Relaxed structures from a DFT study of a neutral Se atom on Sb's site in clean GaSb(110)

They can include metastable forms and reference structures, such as a clean host or a free molecule. Learned potentials proposed many of the starting structures, and made any amorphous part.

A slab (Ga54H12Sb53Se, net moment 1 μB), relaxed in r2SCAN+rVV10 with the first 24 atoms held:
120
Lattice="12.9505 0 0 0 12.2098 0 0 0 32.5" pbc="T T F"
H 2.158 3.586 6
H 6.475 3.586 6
H 10.792 3.586 6
H 2.158 9.691 6
H 6.475 9.691 6
H 10.792 9.691 6
H 0 0.906 6.122
H 4.317 0.906 6.122
H 8.634 0.906 6.122
H 0 7.011 6.122
H 4.317 7.011 6.122
H 8.634 7.011 6.122
Ga 0 0 7.404
Ga 4.317 0 7.404
Ga 8.634 0 7.404
Sb 2.158 4.579 7.404
Sb 6.475 4.579 7.404
Sb 10.792 4.579 7.404
Ga 0 6.105 7.404
Ga 4.317 6.105 7.404
Ga 8.634 6.105 7.404
Sb 2.158 10.684 7.404
Sb 6.475 10.684 7.404
Sb 10.792 10.684 7.404
Ga 2.158 2.964 9.505
Ga 6.475 2.965 9.508
Ga 10.792 2.965 9.508
Ga 2.158 9.071 9.507
Ga 6.476 9.071 9.507
Ga 10.791 9.07 9.507
Sb 0 1.44 9.584
Sb 4.317 1.44 9.585
Sb 8.634 1.44 9.584
Sb 0 7.546 9.583
Sb 4.317 7.547 9.582
Sb 8.633 7.545 9.584
Sb 2.159 4.485 11.678
Sb 6.475 4.484 11.683
Sb 10.792 4.485 11.682
Ga 0 6.01 11.721
Ga 4.317 6.011 11.719
Ga 8.633 6.01 11.725
Sb 2.158 10.59 11.683
Sb 6.476 10.589 11.683
Sb 10.791 10.588 11.683
Ga -0.001 12.115 11.723
Ga 4.318 12.115 11.726
Ga 8.634 12.116 11.724
Ga 2.158 2.96 13.842
Ga 2.159 9.065 13.849
Sb 4.318 1.435 13.872
Sb 8.634 1.437 13.868
Sb 12.949 1.436 13.868
Ga 6.475 2.963 13.852
Ga 10.791 2.965 13.851
Sb 0 7.539 13.867
Sb 4.318 7.538 13.864
Sb 8.633 7.538 13.872
Ga 6.475 9.066 13.85
Ga 10.791 9.065 13.851
Sb 2.159 4.482 16.007
Sb 6.477 4.48 16.024
Sb 10.79 4.484 16.022
Ga 0 6.007 16.015
Ga 4.319 6.009 16.014
Ga 8.631 6.012 16.027
Sb 2.158 10.59 16.015
Sb 6.477 10.589 16.018
Sb 10.79 10.589 16.017
Ga 4.319 12.112 16.022
Ga 8.633 12.116 16.017
Ga 12.948 12.113 16.015
Sb 4.321 1.433 18.175
Sb 8.635 1.426 18.174
Sb 12.946 1.428 18.168
Ga 2.157 2.951 18.167
Ga 6.48 2.96 18.197
Ga 10.79 2.958 18.19
Sb 0 7.55 18.157
Sb 4.319 7.545 18.159
Sb 8.63 7.546 18.176
Ga 2.165 9.072 18.186
Ga 6.47 9.078 18.194
Ga 10.788 9.07 18.189
Sb 2.163 4.499 20.311
Ga 4.328 6.027 20.315
Ga 8.631 6.014 20.325
Ga 12.942 6.011 20.296
Ga 4.317 12.132 20.339
Ga 8.633 12.1 20.323
Ga 12.948 12.1 20.314
Sb 6.474 4.482 20.364
Sb 10.788 4.473 20.364
Sb 2.165 10.584 20.363
Sb 6.468 10.574 20.382
Sb 10.791 10.56 20.378
Sb 0.041 7.58 22.446
Sb 12.94 1.441 22.477
Sb 4.333 1.489 22.506
Sb 8.607 1.455 22.472
Ga 2.144 2.978 22.474
Sb 4.319 7.496 22.502
Sb 8.625 7.533 22.503
Ga 10.778 2.971 22.568
Ga 6.481 3.06 22.613
Ga 2.228 9.101 22.574
Ga 6.447 9.07 22.592
Ga 10.788 9.071 22.602
Ga 12.913 5.531 24.056
Ga 8.611 5.53 24.21
Ga 0.008 11.646 24.161
Ga 4.318 11.672 24.169
Ga 8.631 11.661 24.154
Se 2.097 4.414 24.488
Ga 4.302 5.886 24.651
Sb 10.817 4.23 24.932
Sb 2.169 10.369 24.927
Sb 6.473 10.378 24.926
Sb 10.792 10.378 24.932
Sb 6.457 4.236 24.983

A slab (Ga54H12Sb53Se, net moment 1 μB), relaxed in r2SCAN+rVV10 with the first 24 atoms held:
120
Lattice="12.9505 0 0 0 12.2098 0 0 0 32.5" pbc="T T F"
H 2.158 3.586 6
H 6.475 3.586 6
H 10.792 3.586 6
H 2.158 9.691 6
H 6.475 9.691 6
H 10.792 9.691 6
H 0 0.906 6.122
H 4.317 0.906 6.122
H 8.634 0.906 6.122
H 0 7.011 6.122
H 4.317 7.011 6.122
H 8.634 7.011 6.122
Ga 0 0 7.404
Ga 4.317 0 7.404
Ga 8.634 0 7.404
Sb 2.158 4.579 7.404
Sb 6.475 4.579 7.404
Sb 10.792 4.579 7.404
Ga 0 6.105 7.404
Ga 4.317 6.105 7.404
Ga 8.634 6.105 7.404
Sb 2.158 10.684 7.404
Sb 6.475 10.684 7.404
Sb 10.792 10.684 7.404
Ga 2.158 2.965 9.508
Ga 6.476 2.965 9.508
Ga 10.792 2.965 9.508
Ga 2.158 9.069 9.505
Ga 6.475 9.069 9.505
Ga 10.792 9.07 9.507
Sb 0 1.44 9.585
Sb 4.317 1.441 9.584
Sb 8.634 1.44 9.585
Sb 0 7.545 9.583
Sb 4.317 7.545 9.583
Sb 8.634 7.545 9.583
Sb 2.157 4.485 11.683
Sb 6.476 4.485 11.683
Sb 10.792 4.484 11.683
Ga 4.317 6.009 11.721
Ga 8.635 6.011 11.723
Ga 12.949 6.011 11.723
Sb 2.158 10.589 11.678
Sb 6.476 10.589 11.678
Sb 10.792 10.59 11.682
Ga 0 12.115 11.726
Ga 4.317 12.114 11.723
Ga 8.634 12.115 11.726
Ga 2.157 9.063 13.841
Ga 6.476 9.063 13.841
Sb -0.001 1.435 13.873
Sb 4.317 1.435 13.868
Sb 8.635 1.435 13.873
Ga 2.158 2.96 13.85
Ga 6.476 2.96 13.85
Ga 10.792 2.962 13.852
Sb 4.317 7.538 13.866
Sb 8.638 7.539 13.87
Sb 12.946 7.539 13.87
Ga 10.792 9.074 13.854
Sb 2.155 4.481 16.019
Sb 6.479 4.481 16.019
Sb 10.792 4.467 16.031
Ga 4.317 6 16.011
Ga 8.639 6.004 16.017
Ga 12.945 6.004 16.017
Sb 2.157 10.592 16.001
Sb 6.477 10.592 16.001
Sb 10.792 10.599 16.023
Ga 0.004 12.124 16.03
Ga 4.317 12.117 16.02
Ga 8.63 12.124 16.03
Sb 4.317 7.552 18.147
Sb 0.019 1.433 18.193
Sb 4.317 1.446 18.168
Sb 8.614 1.433 18.193
Ga 10.792 2.939 18.206
Ga 2.169 2.987 18.208
Ga 6.464 2.987 18.208
Sb 8.638 7.534 18.164
Sb 12.946 7.534 18.164
Ga 2.152 9.064 18.156
Ga 6.481 9.064 18.156
Ga 10.792 9.068 18.185
Ga 4.317 6.034 20.299
Ga 8.65 5.993 20.306
Ga 12.934 5.993 20.306
Sb 2.184 10.572 20.327
Sb 6.45 10.572 20.326
Ga 0.009 12.107 20.35
Ga 4.317 12.147 20.33
Ga 8.625 12.107 20.35
Sb 10.792 4.439 20.382
Sb 2.161 4.493 20.397
Sb 6.472 4.493 20.397
Sb 10.792 10.581 20.357
Se 4.317 7.548 22.331
Sb 0.034 1.458 22.502
Sb 4.317 1.492 22.492
Sb 8.599 1.458 22.502
Sb 0.008 7.521 22.465
Sb 8.625 7.521 22.465
Ga 2.211 9.037 22.494
Ga 6.422 9.037 22.494
Ga 10.792 2.956 22.616
Ga 10.792 9.092 22.562
Ga 2.172 3.062 22.655
Ga 6.462 3.062 22.655
Ga 0.014 11.596 24.109
Ga 4.317 11.641 24.103
Ga 8.62 11.596 24.109
Ga 0.008 5.539 24.193
Ga 8.624 5.539 24.193
Ga 4.316 6.104 24.553
Sb 2.202 10.276 24.846
Sb 6.431 10.276 24.846
Sb 10.792 4.266 24.94
Sb 2.236 4.412 24.924
Sb 6.397 4.412 24.924
Sb 10.792 10.353 24.915

A slab (Ga54H12Sb53Se, net moment 1 μB), relaxed in r2SCAN+rVV10 with the first 24 atoms held:
120
Lattice="12.9505 0 0 0 12.2098 0 0 0 32.5" pbc="T T F"
H 2.158 3.586 6
H 6.475 3.586 6
H 10.792 3.586 6
H 2.158 9.691 6
H 6.475 9.691 6
H 10.792 9.691 6
H 0 0.906 6.122
H 4.317 0.906 6.122
H 8.634 0.906 6.122
H 0 7.011 6.122
H 4.317 7.011 6.122
H 8.634 7.011 6.122
Ga 0 0 7.404
Ga 4.317 0 7.404
Ga 8.634 0 7.404
Sb 2.158 4.579 7.404
Sb 6.475 4.579 7.404
Sb 10.792 4.579 7.404
Ga 0 6.105 7.404
Ga 4.317 6.105 7.404
Ga 8.634 6.105 7.404
Sb 2.158 10.684 7.404
Sb 6.475 10.684 7.404
Sb 10.792 10.684 7.404
Ga 2.158 2.967 9.513
Ga 6.476 2.966 9.507
Ga 10.792 2.966 9.507
Ga 2.158 9.069 9.507
Ga 6.474 9.07 9.508
Ga 10.793 9.07 9.508
Sb 0 1.442 9.583
Sb 4.317 1.442 9.583
Sb 8.634 1.442 9.58
Sb 0.001 7.544 9.584
Sb 4.316 7.544 9.584
Sb 8.634 7.546 9.584
Sb 2.158 4.482 11.697
Sb 6.477 4.485 11.683
Sb 10.79 4.485 11.683
Ga 0.001 6.008 11.723
Ga 4.316 6.008 11.723
Ga 8.634 6.016 11.726
Sb 2.158 10.59 11.681
Sb 6.475 10.589 11.684
Sb 10.792 10.589 11.684
Ga 0 12.115 11.72
Ga 4.317 12.115 11.72
Ga 8.634 12.114 11.714
Ga 6.48 2.956 13.846
Ga 10.787 2.956 13.846
Sb 4.319 1.433 13.868
Sb 8.634 1.422 13.863
Sb 12.948 1.433 13.869
Ga 2.158 2.953 13.869
Sb 0.002 7.544 13.864
Sb 4.315 7.544 13.864
Sb 8.634 7.549 13.872
Ga 2.158 9.072 13.851
Ga 6.471 9.074 13.858
Ga 10.796 9.074 13.858
Sb 2.158 4.496 16.037
Sb 6.477 4.483 16.01
Sb 10.79 4.482 16.01
Ga 4.324 6.011 16.007
Ga 8.634 6.01 16.013
Ga 12.944 6.011 16.008
Sb 2.158 10.588 16.026
Sb 6.463 10.58 16.039
Sb 10.804 10.58 16.039
Ga 0.007 12.123 16.023
Ga 4.309 12.123 16.023
Ga 8.634 12.098 16.016
Sb 8.634 1.43 18.15
Sb 4.326 1.449 18.182
Sb 12.941 1.448 18.182
Ga 2.158 2.963 18.203
Ga 6.491 2.969 18.18
Ga 10.776 2.969 18.18
Sb 0.02 7.51 18.174
Sb 4.296 7.51 18.174
Sb 8.634 7.534 18.165
Ga 6.467 9.047 18.213
Ga 10.801 9.047 18.213
Ga 2.158 9.065 18.196
Se 2.158 4.436 20.319
Ga 0.026 5.965 20.323
Ga 4.291 5.965 20.323
Ga 8.634 6.034 20.33
Ga 4.329 12.091 20.3
Ga 8.634 12.127 20.312
Ga 12.938 12.091 20.3
Sb 6.479 4.459 20.367
Sb 10.789 4.459 20.367
Sb 2.158 10.575 20.367
Sb 6.49 10.573 20.371
Sb 10.777 10.573 20.371
Sb 4.336 1.458 22.427
Sb 12.932 1.459 22.427
Sb 0.009 7.554 22.448
Sb 4.307 7.554 22.448
Sb 8.634 1.413 22.488
Ga 2.158 2.962 22.519
Sb 8.633 7.589 22.486
Ga 6.505 2.982 22.587
Ga 10.763 2.983 22.587
Ga 2.158 9.105 22.594
Ga 6.47 9.131 22.61
Ga 10.797 9.131 22.61
Ga 4.334 5.546 24.116
Ga 12.933 5.546 24.116
Ga 8.633 5.57 24.153
Ga 0.003 11.68 24.155
Ga 4.314 11.68 24.156
Ga 8.634 11.772 24.335
Sb 2.158 4.258 24.832
Sb 6.48 4.271 24.925
Sb 10.787 4.271 24.925
Sb 2.158 10.399 24.922
Sb 6.473 10.413 24.946
Sb 10.794 10.413 24.946

A slab (Ga54H12Sb53Se, net moment 1 μB), relaxed in r2SCAN+rVV10 with the first 24 atoms held:
120
Lattice="12.9505 0 0 0 12.2098 0 0 0 32.5" pbc="T T F"
H 2.158 3.586 6
H 6.475 3.586 6
H 10.792 3.586 6
H 2.158 9.691 6
H 6.475 9.691 6
H 10.792 9.691 6
H 0 0.906 6.122
H 4.317 0.906 6.122
H 8.634 0.906 6.122
H 0 7.011 6.122
H 4.317 7.011 6.122
H 8.634 7.011 6.122
Ga 0 0 7.404
Ga 4.317 0 7.404
Ga 8.634 0 7.404
Sb 2.158 4.579 7.404
Sb 6.475 4.579 7.404
Sb 10.792 4.579 7.404
Ga 0 6.105 7.404
Ga 4.317 6.105 7.404
Ga 8.634 6.105 7.404
Sb 2.158 10.684 7.404
Sb 6.475 10.684 7.404
Sb 10.792 10.684 7.404
Ga 2.158 2.964 9.508
Ga 6.475 2.964 9.508
Ga 10.792 2.964 9.505
Ga 2.158 9.068 9.504
Ga 6.476 9.068 9.504
Ga 10.792 9.076 9.512
Sb 0 1.441 9.583
Sb 4.317 1.441 9.583
Sb 8.634 1.441 9.583
Sb 4.317 7.543 9.589
Sb 8.636 7.545 9.583
Sb 12.948 7.545 9.583
Sb 2.157 4.482 11.686
Sb 6.477 4.482 11.686
Sb 10.792 4.473 11.684
Ga 4.317 6.001 11.73
Ga 8.637 6.004 11.718
Ga 12.947 6.004 11.718
Sb 2.157 10.592 11.675
Sb 6.476 10.592 11.675
Sb 10.792 10.598 11.688
Ga 0.004 12.125 11.729
Ga 4.317 12.116 11.722
Ga 8.63 12.125 11.729
Ga 2.149 9.061 13.832
Ga 6.484 9.061 13.832
Ga 10.792 9.063 13.847
Sb 0.014 1.435 13.883
Sb 4.317 1.436 13.868
Sb 8.619 1.435 13.883
Ga 10.792 2.946 13.853
Ga 2.172 2.979 13.868
Ga 6.462 2.979 13.868
Sb 8.637 7.531 13.862
Sb 12.947 7.531 13.862
Sb 4.317 7.552 13.87
Sb 10.792 4.462 16.019
Ga 4.317 6.044 16.032
Ga 8.641 5.997 16.008
Ga 12.943 5.997 16.008
Sb 2.176 10.571 16.001
Sb 6.457 10.571 16.001
Sb 10.792 10.571 16.02
Ga 0.003 12.095 16.026
Ga 4.317 12.119 16.017
Ga 8.631 12.095 16.026
Sb 2.165 4.496 16.056
Sb 6.469 4.496 16.056
Se 4.317 7.565 18.099
Sb 0.003 1.413 18.168
Sb 4.317 1.422 18.171
Sb 8.63 1.413 18.168
Ga 2.157 2.946 18.214
Ga 6.476 2.946 18.214
Ga 10.792 2.938 18.192
Sb 0.017 7.507 18.161
Sb 8.617 7.507 18.161
Ga 2.182 9.046 18.162
Ga 6.451 9.046 18.162
Ga 10.792 9.05 18.19
Ga 0.001 5.974 20.315
Ga 4.317 6.024 20.276
Ga 8.633 5.974 20.315
Ga 0.009 12.054 20.291
Ga 4.317 12.11 20.329
Ga 8.624 12.054 20.292
Sb 10.792 4.441 20.361
Sb 2.171 4.466 20.373
Sb 6.462 4.466 20.373
Sb 2.19 10.528 20.357
Sb 6.444 10.528 20.358
Sb 10.792 10.538 20.365
Sb 0.016 1.392 22.445
Sb 8.617 1.392 22.445
Sb 4.317 7.528 22.444
Sb 4.317 1.463 22.474
Sb 8.635 7.516 22.469
Sb 12.949 7.516 22.469
Ga 10.792 2.918 22.556
Ga 2.146 3 22.611
Ga 6.487 3 22.612
Ga 2.159 9.053 22.588
Ga 6.474 9.053 22.588
Ga 10.792 9.055 22.596
Ga 0.002 5.5 24.147
Ga 4.317 5.534 24.115
Ga 8.632 5.5 24.147
Ga 4.317 11.637 24.128
Ga 8.641 11.593 24.125
Ga 12.942 11.593 24.125
Sb 10.792 4.206 24.891
Sb 2.175 4.275 24.939
Sb 6.459 4.275 24.939
Sb 2.167 10.345 24.916
Sb 6.467 10.345 24.916
Sb 10.792 10.324 24.944

A slab (Ga54H12Sb53Se, net moment 1 μB), relaxed in r2SCAN+rVV10 with the first 24 atoms held:
120
Lattice="12.9505 0 0 0 12.2098 0 0 0 32.5" pbc="T T F"
H 2.158 3.586 6
H 6.475 3.586 6
H 10.792 3.586 6
H 2.158 9.691 6
H 6.475 9.691 6
H 10.792 9.691 6
H 0 0.906 6.122
H 4.317 0.906 6.122
H 8.634 0.906 6.122
H 0 7.011 6.122
H 4.317 7.011 6.122
H 8.634 7.011 6.122
Ga 0 0 7.404
Ga 4.317 0 7.404
Ga 8.634 0 7.404
Sb 2.158 4.579 7.404
Sb 6.475 4.579 7.404
Sb 10.792 4.579 7.404
Ga 0 6.105 7.404
Ga 4.317 6.105 7.404
Ga 8.634 6.105 7.404
Sb 2.158 10.684 7.404
Sb 6.475 10.684 7.404
Sb 10.792 10.684 7.404
Ga 2.166 2.973 9.514
Ga 6.467 2.973 9.514
Ga 10.792 2.955 9.504
Ga 2.152 9.067 9.501
Ga 6.482 9.067 9.501
Ga 10.792 9.068 9.505
Sb 0.008 1.435 9.59
Sb 4.317 1.44 9.584
Sb 8.625 1.435 9.59
Sb 8.636 7.54 9.583
Sb 12.948 7.54 9.583
Sb 4.317 7.555 9.59
Sb 2.159 4.492 11.703
Sb 6.475 4.492 11.703
Sb 10.792 4.469 11.681
Ga 4.317 6.026 11.74
Ga 8.642 6.003 11.719
Ga 12.943 6.003 11.719
Sb 2.174 10.569 11.681
Sb 6.46 10.569 11.681
Sb 10.792 10.578 11.682
Ga 0.004 12.099 11.729
Ga 4.317 12.115 11.722
Ga 8.63 12.099 11.729
Se 4.317 7.526 13.836
Ga 2.181 9.035 13.843
Ga 6.453 9.035 13.843
Sb -0.001 1.419 13.868
Sb 4.317 1.423 13.869
Sb 8.634 1.419 13.868
Ga 2.156 2.945 13.854
Ga 6.477 2.945 13.854
Ga 10.792 2.949 13.853
Sb 0.009 7.517 13.869
Sb 8.625 7.517 13.869
Ga 10.792 9.062 13.853
Sb 2.162 4.481 16.004
Sb 6.472 4.481 16.004
Sb 10.792 4.465 16.022
Ga 4.317 6.019 15.977
Ga 8.637 5.995 16.025
Ga 12.947 5.995 16.025
Sb 2.178 10.553 16.014
Sb 6.456 10.553 16.014
Sb 10.792 10.57 16.021
Ga 0.008 12.085 16.008
Ga 4.317 12.105 16.02
Ga 8.625 12.085 16.008
Sb 4.317 7.532 18.135
Sb 0.01 1.415 18.156
Sb 4.317 1.423 18.167
Sb 8.624 1.415 18.156
Ga 10.792 2.934 18.19
Ga 2.165 2.958 18.19
Ga 6.469 2.958 18.189
Sb -0.001 7.523 18.171
Sb 8.634 7.523 18.171
Ga 2.156 9.05 18.199
Ga 6.478 9.05 18.199
Ga 10.792 9.051 18.195
Ga 4.317 5.994 20.296
Ga 8.636 5.988 20.319
Ga 12.948 5.988 20.319
Ga -0.001 12.1 20.312
Ga 4.317 12.101 20.319
Ga 8.635 12.099 20.312
Sb 10.792 4.449 20.366
Sb 2.161 4.459 20.367
Sb 6.473 4.459 20.367
Sb 2.159 10.565 20.368
Sb 6.475 10.565 20.368
Sb 10.792 10.56 20.367
Sb 0.003 1.437 22.47
Sb 4.317 1.443 22.474
Sb 8.631 1.437 22.47
Sb 0 7.538 22.474
Sb 4.317 7.541 22.462
Sb 8.634 7.539 22.474
Ga 2.158 2.987 22.596
Ga 6.476 2.987 22.596
Ga 10.792 2.975 22.594
Ga 2.159 9.081 22.588
Ga 6.475 9.081 22.588
Ga 10.792 9.082 22.591
Ga 0.003 5.544 24.173
Ga 8.631 5.545 24.173
Ga 4.317 5.569 24.184
Ga 4.317 11.649 24.163
Ga 0 11.65 24.167
Ga 8.633 11.65 24.167
Sb 2.166 4.266 24.939
Sb 6.468 4.266 24.939
Sb 10.792 4.259 24.933
Sb 2.159 10.36 24.931
Sb 6.475 10.36 24.931
Sb 10.792 10.362 24.934
